α-cristobalite SiO2(101) with 4.9 OCH3 per nm², C atom (in C2H5S; bonded to 3 H and C) of reacted EtSH (split into C3H8S (with CH3 from the slab, with no bond to the surface) and H (on O)), coverage 0.61 per nm²; r²SCAN ΔSCF on r²SCAN+rVV10 geometries (remark: its lab check passed, but had no case like this; other products may be lower); C 1s BE (vs. E$_{vac}$ of the adsorbate-free surface, one-point calibration to experiment) 289.89 eV
wurtzite Al$_{0.67}$Sc$_{0.33}$N with 2.08% Mg and 2.08% Si on the cation sublattice, zero pressure, one Al$_{30}$Sc$_{16}$SiMgN$_{48}$ SQS; r²SCAN+rVV10 (remark: not checked against measurements); a 3.262 Å; lattice constant c 5.001 Å
cleavage of the silicon–bromine bond by aqueous F⁻ on a halogen-etched silicon surface modeled as a Si(SiH$_{3}$)$_{3}$–Br cluster, no added explicit water, 1 mol L⁻¹ etchant, direct reaction path bypassing any adduct; PBE0-D3(BJ)/SMD//B3LYP-D4 (remark: this method missed its lab check; rough, as its top isn't a saddle; with so few waters the barrier may be far off); largest free energy barrier at 25 °C measured from the reactants or any preceding minimum 22.9 kJ/mol; lg(k/s⁻¹) per bond from Eyring theory at 25 °C and c(etchant) = 1 mol/L 8.8
anatase TiO$_{2}$, complex of a H interstitial defect and substitutional Al on the Ti site, charge +1, spin 1/2, about Cs symmetry, nucleus: O with 1 Al at 1.92 Å and 2 Ti at 1.92 to 1.97 Å, 2.63 Å from the atom with the most spin, mean of 2 alike; HSE06 (remark: a lower, rearranged state exists); ¹⁷O hyperfine coupling (A$_{xx}$ + A$_{yy}$ + A$_{zz}$)/3 -10.3 MHz; anisotropic part b of the ¹⁷O hyperfine interaction (A∥ = a$_{iso}$ + 2b) -6.38 MHz; ¹⁷O NQCC -1.65 MHz; asymmetry parameter of the electric-field-gradient (EFG) tensor 0.32; local spin population from Voronoi analysis 0.036 electrons; l = 0 projected spin population in the atom's PAW sphere 0.002 electrons
monoclinic HfO2 in P21/c, C on O's site next to a vacancy of O, on the O site with 4 Hf neighbours at a mean 2.20 Å and the O site with 3 Hf neighbours at a mean 2.08 Å, net spin 1 μB at charge +1 and 0 μB at charge 0; HISS (remark: one charge is never the lowest (negative U); such values missed their lab check); vertical emission energy for radiative electron capture at charge state +1 2.48 eV; vertical electron photoionization energy of the defect in charge state 0 4.69 eV
(Ca, Ge) co-doped layered hexagonal GaN with 12.5% Ca and 12.5% Ge on the cation sites, layers held flat, zero pressure, one Ga$_{36}$Ca$_{6}$Ge$_{6}$N$_{48}$ SQS; r²SCAN+rVV10 (remark: not checked against measurements); a 3.398 Å; lattice constant c 4.629 Å
bixbyite Dy$_{2}$O$_{3}$, substitutional Be on the Dy site, Wyckoff site 8a, coordination number 6 with O ligands, mean distance 2.28 Å, optimal growth conditions for this dopant, elemental-referenced chemical potentials -4.85 eV (Be) and -7.83 eV (Dy); r²SCAN with HSE06 band edges + a polaron self-interaction correction (remark: the guest's 4f shell is frozen; not checked against measurements); charge-state 0 formation energy (E$_{F}$ at the VB maximum) 3.66 eV
cassiterite (SnO$_{2}$), substitutional In on the Sn site, charge +1, spin 1, about C2v symmetry, nucleus: O with 2 Sn at 2.17 to 2.18 Å and 1 In at 2.31 Å, with the most spin, mean of 2 alike; HSE06; atomic p spin population ρ$_{p}$ (PAW sphere) 0.717 electrons